With HSE, we obtain for a two-dimensional structure of 3R-molybdenum(IV) sulfide [R3m, no. 160] (1 layer) (remark: doubtful: the step to a band edge, which was taken from another method's bands, may not hold here) a calculated band gap of 2.41 eV. With HSE06@PBE, we obtain for Cd2ZnS2Se(100) [I-4m2, no. 119] (4.1 Å film) a calculated band gap of 2.87 eV. Calculations on a (11-20) slab of tantalum diboride (about 9 Å thick, with Mo for the outermost Ta) with LDA yield a calculated band gap of 0.00 eV. Calculations on ordered Mg0.25Cd0.75S(010) [P21/m, no. 11] (5.7 Å film) with r²SCAN yield a calculated band gap of 0.00 eV.